DFT results

IrNiCu2 [Pmm2]; hybrid DFT (HSE06) (remark: doubtful: it includes the strain energy of another functional's geometry); E_form 0.18 eV atom⁻¹
BaMgAu₂Zn [I4̄m2, tetragonal]; DFT (PBEsol); E_form -0.54 eV atom⁻¹
Pt₂Fe₇ [P3̄1m, trigonal]; DFT (r2SCAN); E_form -0.09 eV atom⁻¹
NbPt4 [I4/m]; hybrid DFT (HSE06); E_form -0.64 eV atom⁻¹